DFT results

formula & space group & system & theory & remark & ρ(300 K) [μΩ·cm] \\
\hline
tetragonal Ru2LaAgGe2 & No. 99 & - & DFT (PBEsol) & doubtful & 67.9 \\
cubic TiY3O & No. 221 & constrained to the Y3ZrO lattice & DFT (PBEsol) & - & 65.5 \\
tetragonal RhIrTi4 & No. 123 & - & DFT (r2SCAN) & - & 10.5 \\
ZrTaTi2Si4 & Pm & - & DFT (r2SCAN) & - & 34.1 \\
Nb4Ru2Mo3 & P-3m1 & - & DFT (r2SCAN) & - & 27.6 \\
orthorhombic ordered Hf0.75Ti0.25C & No. 65 & - & DFT (r2SCAN) & - & 15.3 \\
tetragonal RhIrBaP2 & No. 119 & - & DFT (r2SCAN) & - & 35.4 \\
orthorhombic AlCu2Mg2 & No. 71 & - & DFT (PBEsol) & - & 6.3 \\